Simulation summary

PBEsol run on Mn2Cu3Al in P4mm finished: E_f = 0.07 eV/atom